Simulation summary

crystal; system; method; remark; ¹⁴N Fermi contact hyperfine constant [MHz]; dipolar hyperfine coupling T of ¹⁴N (A∥ = A_iso + 2T) [MHz]
β-silicon nitride; interstitial O atom, charge -1, spin 1/2, about Cs symmetry, nucleus: N with 3 Si at 1.73 to 1.74 Å, 2.94 Å from the atom with the most spin, mean of 2 alike; r2SCAN on HSE06 geometries; "this charge is never the stable one; in a test radical the isotropic part was over 25% off the all-electron value"; -1.09; 0.18